Computed values

When Na3 Pu1 S4 (space group P2/c, #13) is calculated with r2SCAN meta-GGA, the hole mass (along b) is 1.4 m_e, the hole mass (along [101]) is 2.5 m_e and the hole mass (at 2° from [10−1]) is 14 m_e.
We ran r2SCAN meta-GGA on Bi2 Cu1 O6 Pd1 (space group P2<sub>1</sub>/c, #14) and found that its hole mass (along b) is 1.6 m_e, its hole mass (at 9° from the normal to the bc plane) is 4.6 m_e and its hole mass (at 9° from c) is 7.8 m_e.